According to ωB97X-D3(BJ), gaseous AlF3(thf)⁺ (doublet, in loosely held pieces, cation of: trifluoro(tetrahydrofuran)aluminium) has a shortest Al-F distance of 1.620 Å and a Al-O distance of 3.917 Å.
At the PBE0-D3(BJ) level, gaseous AlF3(OH2) shows a shortest Al-F distance (centre to ligand) of 1.644 Å, a longest Al-F distance (centre to ligand) of 1.655 Å, a Al-O distance (centre to ligand) of 1.935 Å, an intrinsic atomic orbital charge on the central Al of 1.68 e and a Bader charge on the central Al of 2.58 e.